Computed values

We ran BLYP on Hf3TiFe2 (space group Amm2) and found that its electronic density of states near the Fermi level (within about 0.2 eV) is 1.082 states/eV per atom, its electron spin polarization in an energy window around EF is -6.33 % and its maximum atom-resolved spin moment is 0.461 μ_B.
We ran optB88-vdW on hcp Cd (space group P63/mmc) (remark: doubtful: it relaxed to a cell whose proportions differ from the given one's by over 8%) and found that its lowest ω_opt(Γ) (< 0 if imaginary) is 45.88 cm-1.
When monoclinic In3Ga2AlP6 (space group #6) is calculated with PET-OMAD-S+D3(BJ) (machine-learned potential), the cell volume per atom is 22 Å^3/atom.
When trigonal Sn2NiF6 (space group #147) (FM ordering) is calculated with r2SCAN+rVV10, the cell volume per atom is 14 Å^3/atom.